First-principles data

EAM (force field) predicts that bcc Fe [Im-3m] (-1.6% uniaxial strain along [111]) has an E(ε) − E(0) of 2.679 meV per atom and a stress along the uniaxial loading direction (positive for tension) of -4.588 GPa. DFT-PBEsol predicts that Cs$_2$La$_2$TeSe$_3$ [#156] has an electron band mass of 0.56 m_e.